First-principles data

| Formula | Symmetry | System | Method | Result |
|---|---|---|---|---|
| ordered AlP0.5As0.5 | P-4m2, no. 115 | shear strain of +3% between the [100] and [001] directions | WC | energy relative to the unstrained cell 3.346 meV/atom; shear stress 1.652 GPa |
| HgSnCO | R3m | +5.4% shear strain between [1-100] and [0001] | r²SCAN | energy relative to the unstrained cell 5.433 meV/atom; shear stress 1.756 GPa |
| BaVS3 (barium vanadium trisulfide) | P6_3/mmc, no. 194 | shear strain of +3% between the [0001] and [1-100] directions | GGA-PBEsol | calculated band gap 0.00 eV |
| BaEu2O5Si | I4/mcm, no. 140 | - | PBE+U | largest spin moment on one atom 6.740 μB |